Calculated properties

* trigonal Hf₆CoSe₂ [P31m, trigonal]: rev-vdW-DF2 density of states within about 0.4 eV of the Fermi energy 0.615 states/eV per atom
* rhombohedral ordered AlP₀.₅As₀.₅ [R3̄m, rhombohedral], Sb dopant on an As site (SbAs), with 5.56% antimony: MS-PBEl density of states within about 0.4 eV of the Fermi energy 0.275 states/eV per atom
* L1₁-ordered PtCu, Li dopant on a Cu site (LiCu), 1 out of 16: DFT-HSE06 density of states within about 0.4 eV of the Fermi energy 0.292 states/eV per atom
* orthorhombic Nb₂MoVS₈ [Imm2, orthorhombic], P dopant on a S site (P_S) (site 1 of 4), 1 out of 16: HSE06+D3(BJ) (remark: doubtful: the cells may differ in a second way, such as a distortion that only some of them made, so their differences needn't come from the stated change) density of states within about 0.4 eV of the Fermi energy 0.370 states/eV per atom
* tetragonal Ag₄Zn₃ [I4/mmm, tetragonal]: r²SCAN+D3(BJ)-ATM (remark: doubtful) density of states within about 0.4 eV of the Fermi energy 0.274 states/eV per atom
* tetragonal Zr₃Pd₂In [P4/mmm, tetragonal], neutral Pd-on-In antisite defect (PdIn), supercell of 24 atoms: AM05 density of states within about 0.4 eV of the Fermi energy 1.033 states/eV per atom
* Zr2CoGa [P21/m]: DFT-HSE06 density of states within about 0.4 eV of the Fermi energy 0.562 states/eV per atom
* hexagonal ordered Ta₀.₈₇₅Nb₀.₁₂₅N [P6̄m2, hexagonal]: OFR2 density of states within about 0.4 eV of the Fermi energy 0.174 states/eV per atom
* monoclinic PdFe₅Pt [Cm, monoclinic]: DFT-PBEsol density of states within about 0.4 eV of the Fermi energy 0.903 states/eV per atom, electron spin polarization in an energy window around EF -43.27 %, largest single-site spin moment (m_max) 2.712 μB
* rhombohedral Ta₃TiVC₅ [R3m, rhombohedral], Zr dopant on a Ta site (Zr_Ta) (site 3 of 3), 1 out of 12: r²SCAN+SOC (remark: doubtful: the cells may differ in a second way, such as a distortion that only some of them made, so their differences needn't come from the stated change) density of states within about 0.4 eV of the Fermi energy 0.315 states/eV per atom
* orthorhombic AuCu₂Zn [Pmm2, orthorhombic]: vdW-DF2 density of states within about 0.4 eV of the Fermi energy 0.283 states/eV per atom
* monoclinic La₃Rh₇Au₂ [C2/m, monoclinic], neutral La-on-Rh antisite defect (LaRh) (6-fold site), supercell of 36 atoms: DFT-r2SCAN density of states within about 0.4 eV of the Fermi energy 0.686 states/eV per atom